Task: estimate the PBE0-1/3 result for Ge2TeSe (space group P4/mmm) (remark: doubtful: it includes the strain energy of another functional's geometry).
Answer: ΔH_mix relative to GeTe (Fm-3m) and GeSe (Fm-3m) 18.95 meV per atom